rev-vdW-DF2 run on SiH4 on the Si-terminated (10-12) surface of NbSi2 precovered with 9.1 Cl/nm², cell cross-section 1.53 nm^2 (remark: the surface itself rearranges; an adsorbed state may be short-lived; the layer has a lower arrangement that the search missed; the search may have missed a lower arrangement of the layer; may include a further rebuilding of the surface) finished: d(Si–H) in the adsorbate = 1.49 Å